Simulation summary

Formula, Space group, System, Method, Remark, Result, expt.
Sn2PbSi (tin lead silicide), "Pmm2, orthorhombic", "biaxially strained by +1.5% in the (001) plane, cell otherwise fixed", LAK, doubtful, average DOS within approximately ±0.2 eV of the Fermi level 0.094 states/eV per atom, -
TaMoN (tantalum molybdenum nitride), "R3m, rhombohedral", -, r2SCAN, -, average DOS within approximately ±0.2 eV of the Fermi level 0.592 states/eV per atom; average electron speed at the Fermi level 3.895 10⁵ m/s, -
Cs2TaBiS6 (cesium tantalum bismuth sulfide), "Fm-3m, cubic", in the unit cell of Cs2TaNbS6, PBE, -, average DOS within approximately ±0.2 eV of the Fermi level 0.770 states/eV per atom, -
Ti2IrPtSi4 (titanium iridium platinum silicide), "Pm, monoclinic", -, PBE, -, average DOS within approximately ±0.2 eV of the Fermi level 0.460 states/eV per atom, -
NbSe2 (niobium selenide), -, "freestanding sheet, uniaxial strain of +2% parallel to the shortest primitive vector", WC, -, average DOS within approximately ±0.2 eV of the Fermi level 0.918 states/eV per atom; strain energy E_s 3.193 meV atom⁻¹; uniaxial stress (tension positive) 1.501 N/m, -
VWGe2Si2, "P4/mmm, tetragonal", biaxially strained by +1% in the (001) plane, optB88-vdW, -, average DOS within approximately ±0.2 eV of the Fermi level 0.373 states/eV per atom; strain energy E_s 3.043 meV atom⁻¹; mean in-plane stress (negative in compression) 3.290 GPa, -
NbAg3 intermetallic, "Pm-3m, cubic", in the unit cell of VAg3, LDA, -, average DOS within approximately ±0.2 eV of the Fermi level 2.073 states/eV per atom; average electron speed at the Fermi level 1.815 10⁵ m/s, -
ordered Sn0.5Ge0.5Se2, "P-3m1, trigonal", -, LDA, doubtful, average DOS within approximately ±0.2 eV of the Fermi level 0.307 states/eV per atom, -
AlPN2, "P-6m2, hexagonal", -, revPBE, -, average DOS within approximately ±0.2 eV of the Fermi level 0.383 states/eV per atom, -
Ti4CN, "I-4m2, tetragonal", -, optB88-vdW, -, average DOS within approximately ±0.2 eV of the Fermi level 0.539 states/eV per atom, -
WAsBr, "P-6m2, hexagonal", -, PBE+D3(BJ), -, average DOS within approximately ±0.2 eV of the Fermi level 0.738 states/eV per atom, -
Li2Ag4O3 (lithium silver oxide), "P-3m1, trigonal", P = 8 GPa, PBEsol, -, average DOS within approximately ±0.2 eV of the Fermi level 0.450 states/eV per atom, -
Au2Cu2InSn intermetallic, "I4mm, tetragonal", -, PBE, -, average DOS within approximately ±0.2 eV of the Fermi level 0.306 states/eV per atom, -
NiCu7 intermetallic, "C2/m, monoclinic", biaxially strained by -1.2% in the (001) plane, LDA, -, average DOS within approximately ±0.2 eV of the Fermi level 0.362 states/eV per atom; strain energy E_s 3.876 meV atom⁻¹; mean in-plane stress (negative in compression) -5.176 GPa, -
cubic SrRuO3, "Pm-3m, cubic", -, PBE+U, not the ground state, average DOS within approximately ±0.2 eV of the Fermi level 0.403 states/eV per atom; degree of spin polarisation around E_F -9.63 %; highest spin moment of any atom 1.441 μ_B, "SrRuO3 (perovskite, Pnma): ordered moment = 1.4 μB (for Ru, neutron diffraction)"
MoRu intermetallic, "P-6m2, hexagonal", biaxially strained by -1.2% in the (0001) plane, rev-vdW-DF2, -, average DOS within approximately ±0.2 eV of the Fermi level 0.835 states/eV per atom; average electron speed at the Fermi level 5.522 10⁵ m/s, -